Calculated properties

Crystal	Symmetry	Case	Functional	Remark	Result	measured
beta-Nb2C	P-31m	(11-20) surface, 5.4 Å film	HSE06	-	calculated band gap 0.00 eV	bulk NbC0.5 (alloy, orthorhombic): band gap = 0 eV (a metal, no gap)
AgAuTe	C2/m	-	HSE06	-	density of states within about 0.2 eV of the Fermi level 0.115 states/eV per atom	-
HfS4Sc2	Cmmm	neutral H interstitial, 28-atom cell, from the pure elements	HSE06	doubtful: it includes the strain energy of another functional's geometry	formation energy 0.64 eV	-
GaNbPd	I4mm	-	TM	doubtful: it includes the strain energy of another functional's geometry	formation energy -0.51 eV per atom	-
YZr4O9	P1	S substituting for O (site 4 of 9), 5.56% S	HSE06	doubtful: the average over energy may be far from the value at the Fermi level itself, and can even change the other way	density of states within about 0.4 eV of the Fermi level 0.043 states/eV per atom	-
Y5In3	C2/c	-	BEEF-vdW	doubtful: the average over energy may be far from the value at the Fermi level itself, and can even change the other way	density of states within about 0.4 eV of the Fermi level 1.050 states/eV per atom	-
AuCa6Zn5	Cmmm	-	r2SCAN	-	formation energy -0.32 eV per atom	-
In3Pd12Sn	P4/mmm	neutral Pd-site vacancy (site 5 of 5), 32-atom cell, from the pure elements	r2SCAN	-	formation energy 1.06 eV	-
Nb2S10Sn3	C2/m	atomically thin sheet, 1 layer	r2SCAN	-	electron affinity 5.68 eV	-
Ca2Pd2Bi	P4/mbm	(100) surface, 3.9 Å film	PBEsol	-	surface energy 0.91 J/m²	-
AuPd8Sn6(11-20) slab	R-3	7.8 Å film	PBEsol	-	surface energy 1.28 J/m²	-
Hf2MoPd(110) slab	P4/mmm	9.3 Å film	MS1	doubtful: it includes the strain energy of another functional's geometry	surface energy 2.16 J/m²	-
Ag2AlGaSe4	Pc	-	r2SCAN	-	formation energy -0.64 eV per atom	-
Ge3Sc4	I-43d	-	HISS	-	bulk modulus 92 GPa	-
rhombohedral CdO3Sn	-	Y replacing Sn, 1 in 8	r2SCAN	-	net spin moment of the cell 1 μB; largest spin moment on one atom 0.103 μB	-
Ag2Se3Sn	Cmc21	-	HSEsol	-	calculated band gap 0.70 eV	Ag2Se3Sn (phase not stated): band gap = 0.81 eV (293 K, photoelectric gap, photoconductivity)
SSe5W3	Cm	-	MACE-MPA-0+D3(BJ) (machine-learned potential)	-	volume 20.0 Å³ per atom	-
Mo3B2	P4/mbm	Ge substituting for Mo (6-fold site), 16.7% Ge	r2SCAN+SOC	-	density of states within about 0.4 eV of the Fermi level 0.459 states/eV per atom	-
C2SiTa	P-4m2	neutral C-site vacancy (next to 2 Si and 2 Ta), 32-atom cell, from the pure elements	PET-MAD-S 1.6 (machine-learned potential)	-	formation energy 2.06 eV	-
IrMoTaTi	F-43m	-	HSE06	-	calculated band gap 0.00 eV	-
MoPt2	Immm	(001) surface, 8.3 Å film	PBEsol	-	work function 5.52 eV	-
δ′-NTi2	-	As replacing Ti, 1 in 20	r2SCAN+D3(BJ)-ATM	-	substitution energy 3.35 eV	-
CdSeTe3Zn3	Cm	-	HSE06	-	lattice constant a 7.522 Å; lattice constant b 4.346 Å; lattice constant c 14.39 Å; density 5.523 g/cm³; mean distance to the nearest neighbour 2.610 Å; mean distance from Se to its 4 nearest neighbours 2.614 Å	-
As3Cd2CsMg2	P4mm	neutral Cd-site vacancy, 32-atom cell, from the pure elements	r2SCAN	-	formation energy 1.85 eV	-
Al7As4P3	P1	S replacing As (site 4 of 4), 1 in 8	PET-MAD-S 1.6 (machine-learned potential)	-	substitution energy -0.66 eV	-
As5Ga2In4Sb	P1	neutral In-site vacancy (site 1 of 4), 24-atom cell	HSE06	-	calculated widest gap near the Fermi level 0.356 eV; calculated gap between filled and empty levels 0.000 eV	-
Cu5GaAl2	I4/mmm	(100) surface, 8.4 Å film	PBEsol	-	surface energy 1.24 J/m²	-
Se6SnSr5(010) slab	C2/m	19.6 Å film	PBEsol	-	surface energy 0.73 J/m²	-
Au4Bi2In3Sb3	Cm	neutral Sb-on-In antisite defect (site 1 of 3), 36-atom cell, from the pure elements	r2SCAN	doubtful: it includes the strain energy of another functional's geometry	formation energy 0.94 eV	-
Cr3Mn4	I4/mmm	(001) surface, 9.7 Å film	HSEsol	-	work function 4.32 eV	-
AlGa3La	I4mm	neutral native Al interstitial, 25-atom cell, from the pure elements	HSE06	doubtful: it includes the strain energy of another functional's geometry	formation energy 3.19 eV	-
Ga2Te5	I4/m	Ta replacing Ga, 1 in 8	HSE06	doubtful: it includes the strain energy of another functional's geometry	substitution energy 1.98 eV	-